First-principles data

formula	space group	functional	result
MoZn3	Cmmm, no. 65	r2SCAN	imaginary part of the interband dielectric function at 0.5 eV 54; imaginary part of the interband dielectric function at 0.75 eV 39; imaginary part of the interband dielectric function at 1 eV 32; imaginary part of the interband dielectric function at 1.25 eV 35; imaginary part of the interband dielectric function at 1.5 eV 24; imaginary part of the interband dielectric function at 2 eV 21
K3NaCr2Cl9	P-3m1, no. 164	r2SCAN+U+rVV10	average chromium spin moment with its induced spin polarisation included 3.5 Bohr magnetons